rev-vdW-DF2 predicts that HfH(NH2)Cp adsorbed on Hf/N-terminated HfN(100) has a Hf-H bond length within the adsorbate of 1.95 Å and a Hf-N bond length within the adsorbate of 2.20 Å.